crystal, symmetry, system, method, remark, largest atomic spin magnetic moment [Bohr magnetons], experiment
Ba2MnAs2O8, P-1, -, r2SCAN+rVV10, doubtful: it relaxed to a cell whose proportions differ from the given one's by over 8%, 4.286, -
AlSCl, -, "neutral Al vacancy in a sheet, 36-atom cell", DFT (LDA), -, 0.936, -
H₂CuSe₂O₆, P2₁/c, "aluminum atom occupying a copper lattice site, 1/4 substitution", DFT-r2SCAN, not the ground state, 0.530, -
monoclinic As₂Te₃, -, "vanadium atom occupying a tellurium lattice site (site 3 of 3), 1/18 substitution", rVV10, -, 1.432, -
(001) LiTiSi₂O₆ clinopyroxene surface, C2/c, slab thickness = 5.0 Å, r2SCAN+D3(BJ), -, 0.137, -
layered perovskite K₂NiF₄, -, -, DFT-HSE06, not the ground state, 1.768, "ordered moment = 2 μB (K2NiF4 type, for Ni)"
Hg₂Zn₄S₃Se₃, P1, "neutral zinc vacancy (site 1 of 4), supercell of 24 atoms", DFT (LDA), -, 0.000, -
K2NaFeO3, Cmme, -, DFT-r2SCAN, -, 3.659, -